Simulation summary

| crystal | symmetry | case | measured | functional | remark | result |
|---|---|---|---|---|---|---|
| RbHSeO4 | P1 | - | - | hybrid DFT (HSE06) | - | calculated largest spacing between adjacent energy levels near the Fermi level 6.012 eV; calculated E_LUMO − E_HOMO 6.012 eV |
| BaTiO3 | C2221 | Pt substituting for Ti (site 1 of 2), 1 in 6 | undoped BaTiO3 (tetragonal perovskite): band gap 3.2 eV (approximate value) | CAM-B3LYP | - | calculated largest spacing between adjacent energy levels near the Fermi level 6.456 eV; calculated E_LUMO − E_HOMO 6.456 eV |
| AlB2P3 | P3m1 | - | - | hybrid DFT (HSE06) | - | calculated largest spacing between adjacent energy levels near the Fermi level 0.715 eV; calculated E_LUMO − E_HOMO 0.715 eV |
| TiHf3S7Se | Cm | neutral Se-on-S antisite defect (site 3 of 7), 36-atom supercell | - | r²SCAN+rVV10 | - | calculated largest spacing between adjacent energy levels near the Fermi level 0.655 eV; calculated E_LUMO − E_HOMO 0.655 eV |
| ZnCd2MgSe4 | Pm | - | - | HSEsol | - | calculated largest spacing between adjacent energy levels near the Fermi level 1.972 eV; calculated E_LUMO − E_HOMO 1.972 eV |
| SnClBr | Pnma | neutral Br-on-Cl antisite, 24-atom cell | - | hybrid DFT (HSE06) | - | calculated largest spacing between adjacent energy levels near the Fermi level 3.312 eV; calculated E_LUMO − E_HOMO 3.312 eV |
| Zr2CaTeO8 | Cmmm | P-for-O substitution (next to 1 Ca, 1 O and 2 Zr), 12.5% P doping | - | TPSSh | - | calculated largest spacing between adjacent energy levels near the Fermi level 0.893 eV; calculated E_LUMO − E_HOMO 0.000 eV; total spin moment ms of the cell 1 μB; largest single-site spin moment (m_max) 0.370 μB |
| Sr2MgPoO6 | C2/m | neutral Po-on-Sr antisite, 30-atom cell | - | hybrid DFT (HSE06) | doubtful | calculated largest spacing between adjacent energy levels near the Fermi level 1.490 eV |
| V2MnBr6 | C2/m | - | - | HSEsol | not the ground state | calculated largest spacing between adjacent energy levels near the Fermi level 3.275 eV; calculated E_LUMO − E_HOMO 3.275 eV; largest single-site spin moment (m_max) 4.660 μB |
| Rb2FeI4 | P21 | neutral I vacancy (site 3 of 4), 28-atom cell | - | PBEsol0 | doubtful | calculated largest spacing between adjacent energy levels near the Fermi level 1.383 eV; calculated E_LUMO − E_HOMO 1.383 eV |
| Hf2BiNaO6 | C2/m | neutral O monovacancy (2-fold site), 30-atom supercell | - | hybrid DFT (HSE06) | - | calculated largest spacing between adjacent energy levels near the Fermi level 2.189 eV; calculated E_LUMO − E_HOMO 2.189 eV |
| AlNaSe2 | I-42d | Br-for-Se substitution, 1 out of 16 | - | DFT (LDA) | doubtful: the moment doesn't fit the electron count, so bands are partly filled on this k-mesh | calculated largest spacing between adjacent energy levels near the Fermi level 2.101 eV; calculated E_LUMO − E_HOMO 0.000 eV |
| Al2PAs | R3m | - | - | hybrid DFT (HSE06) | - | calculated largest spacing between adjacent energy levels near the Fermi level 1.964 eV; calculated E_LUMO − E_HOMO 1.964 eV |
| potassium dichromate(VI) | C2/c | - | - | DD-RSH-CAM | - | calculated largest spacing between adjacent energy levels near the Fermi level 7.102 eV; calculated E_LUMO − E_HOMO 7.102 eV |
| chalcopyrite CuBSe2 | I-42d | - | - | DD-r²SCANH | - | calculated largest spacing between adjacent energy levels near the Fermi level 2.338 eV; calculated E_LUMO − E_HOMO 2.338 eV |
| In2AlP3 | Pm | Ge substituting for Al (site 2 of 2), 1 in 4 | - | AK13 | - | calculated largest spacing between adjacent energy levels near the Fermi level 1.087 eV; calculated E_LUMO − E_HOMO 0.000 eV |
| Bi2Sb4Te9 | P3m1 | neutral Sb vacancy (site 4 of 4), 45-atom cell | - | DFT (LDA) | - | calculated largest spacing between adjacent energy levels near the Fermi level 0.261 eV; calculated E_LUMO − E_HOMO 0.000 eV |
| lutetium orthotantalate | C2/m | S-for-O substitution (next to 1 Lu and 2 Ta), 1 out of 24 | - | hybrid DFT (HSE06) | - | calculated largest spacing between adjacent energy levels near the Fermi level 4.348 eV; calculated E_LUMO − E_HOMO 4.348 eV |
| AlIn2PAs2 | P1 | Zn-for-Al substitution (next to 4 As), 1 out of 4 | - | hybrid DFT (HSE06) | - | calculated largest spacing between adjacent energy levels near the Fermi level 1.194 eV; calculated E_LUMO − E_HOMO 0.000 eV |
| SnTi2Sr3O9 | P-3m1 | neutral Sr monovacancy (site 2 of 2), 30-atom supercell | - | DFT (LDA) | doubtful: the moment doesn't fit the electron count, so bands are partly filled on this k-mesh | calculated largest spacing between adjacent energy levels near the Fermi level 2.525 eV; calculated E_LUMO − E_HOMO 0.000 eV |
| reidite (ZrSiO4) | I41/a | Zn substituting for Si, 1 in 8 | undoped ZrSiO4 (amorphous): band gap 6.0 eV | DD-RSH-CAM | - | calculated largest spacing between adjacent energy levels near the Fermi level 4.772 eV; total spin moment ms of the cell 2 μB; largest single-site spin moment (m_max) 0.428 μB |
| AuLaO3 | P21/m | Zn-for-Au substitution, 1 out of 6 | - | WC | - | calculated largest spacing between adjacent energy levels near the Fermi level 1.485 eV; calculated E_LUMO − E_HOMO 0.071 eV |
| magnesium carbodiimide | R-3m | Se-for-Mg substitution, 6.25% Se doping | - | r²SCAN+rVV10 | - | calculated largest spacing between adjacent energy levels near the Fermi level 2.228 eV; calculated E_LUMO − E_HOMO 2.228 eV |
| Rb2LiCrBr6 | P-3m1 | K substituting for Rb, 1 in 6 | - | r²SCANh | - | calculated largest spacing between adjacent energy levels near the Fermi level 2.855 eV; calculated E_LUMO − E_HOMO 2.855 eV; total spin moment ms of the cell 9 μB; largest single-site spin moment (m_max) 2.994 μB |
| InGa5P6 | P-4m2 | neutral Ga vacancy (site 1 of 3), 24-atom cell | - | hybrid DFT (HSE06) | - | calculated largest spacing between adjacent energy levels near the Fermi level 1.837 eV; calculated E_LUMO − E_HOMO 0.000 eV |
| beryllium dihydride | I-42d | - | - | DFT (r2SCAN) | - | calculated largest spacing between adjacent energy levels near the Fermi level 5.139 eV; calculated E_LUMO − E_HOMO 5.139 eV |
| chalcostibite copper antimony disulphide | - | - | band gap 1.5 eV (approximate) | TPSSh | - | calculated largest spacing between adjacent energy levels near the Fermi level 1.381 eV; calculated E_LUMO − E_HOMO 1.381 eV |
| In2KCsI4 | P2/m | - | - | DD-RSH-CAM | - | calculated largest spacing between adjacent energy levels near the Fermi level 3.743 eV; calculated E_LUMO − E_HOMO 3.743 eV |
| aluminum orthoniobate | P21212 | neutral O monovacancy (next to 1 Al and 2 Nb), 24-atom supercell | - | rSCAN | - | calculated largest spacing between adjacent energy levels near the Fermi level 2.108 eV; calculated E_LUMO − E_HOMO 0.418 eV |
| KBaSb | P31m | neutral Ba vacancy, 27-atom cell | - | DD-r²SCANH | - | calculated largest spacing between adjacent energy levels near the Fermi level 1.215 eV; largest single-site spin moment (m_max) 0.377 μB |
| TiSi3O8 | P3 | neutral Si self-interstitial, 36-atom supercell | - | DD-RSH-CAM | doubtful | calculated largest spacing between adjacent energy levels near the Fermi level 4.607 eV |
| OsRb2F2Cl4 | C2/m | neutral Cl monovacancy, 36-atom supercell | - | DFT (r2SCAN) | doubtful: the run may have ended in a false, metastable or unconverged electronic or spin state | calculated largest spacing between adjacent energy levels near the Fermi level 0.527 eV; calculated E_LUMO − E_HOMO 0.401 eV |